Simulation summary

When Ba2MgPd4Bi3 in P-4m2 is calculated with r2SCAN+rVV10, the electrons per atom (filled shells, Bi 6p) is 3.9 and the band centre from the Fermi level (filled shells, Bi 6p) is -2.87 eV.
We ran r2SCAN+rVV10 on TlCuSbTe3 in P21/m, #11 and found that its resistivity times mean free path along worst axis is 108 ×10⁻¹⁶ Ω m².
When CuSnH2F8 in P-1 is calculated with r2SCAN+rVV10, the magnetic moment is 0.08 μB per atom.
We ran DFT-HSE06 on Zn2AlCr3S8 in R-3m and found that its computed least direct gap is 2.54 eV.
When La2RuGe2 in C2/m, #12 is calculated with DFT-r2SCAN, the electrons per atom (filled shells, La 5d) is 2.1, the band centre from the Fermi level (filled shells, La 5d) is -1.96 eV, the electrons per atom (filled shells, La 4f) is 0.2, the band centre from the Fermi level (filled shells, La 4f) is -1.48 eV, the electrons per atom (filled shells, Ru 4d) is 7.4 and the band centre from the Fermi level (filled shells, Ru 4d) is -2.10 eV.
We ran DFT-r2SCAN on Sc2TiSe4 in C2/m, #12 and found that its distance to the next valence band of its spin is 0.18 eV.
We ran DFT-r2SCAN on MgPdInSn in P3m1 and found that its permittivity at 633 nm (ε1) is -11 and its permittivity at 633 nm (ε2) is 32.
We ran r2SCAN+U+rVV10 on RbCeCo2Cl8 in R-3 and found that its mean Bader charge (Rb) is 0.90 e, its mean Bader charge (Ce) is 2.11 e, its mean Bader charge (Co) is 1.22 e and its mean Bader charge (Cl) is -0.68 e.
When Mg5ZrAg4 in P4/mmm, #123 is calculated with DFT-r2SCAN, the nearest neighbours (Mg–Ag) is 2.85 Å and the nearest neighbours (Mg–Zr) is 3.20 Å.
We ran r2SCAN+rVV10 on La5PtSe4 in I4/mmm, #139 and found that its plasma frequency is 3.11 eV, its rms Fermi velocity is 4.34 ×10⁵ m/s, its resistivity times mean free path is 24.4 ×10⁻¹⁶ Ω m², its lowest plasma frequency is 2.43 eV, its highest plasma frequency is 3.40 eV and its resistivity times mean free path along best axis is 21.3 ×10⁻¹⁶ Ω m².
When HfNi2Si3 in I4/mmm is calculated with DFT-r2SCAN, the shear modulus is 104 GPa, the Young's modulus is 261 GPa, the Poisson ratio is 0.26, the density is 7.65 g/cm³, the hydrostatic bulk modulus is 176 GPa and the universal anisotropy index is 0.13.
We ran DFT-r2SCAN on MgPt6Sb in Fm-3m, #225 and found that its interband ε2 (3 eV) is 18 and its interband ε2 (5 eV) is 7.2.